r2SCAN predicts that CrAgAu6 in P4/mmm has a d(log moment)/d(log volume) of 0.06 and a hydrostatic bulk modulus of 139 GPa.

r2SCAN gives Mn3Co8Si5 in Pm-3m a d(log moment)/d(log volume) of 0.32 and a hydrostatic bulk modulus of 237 GPa.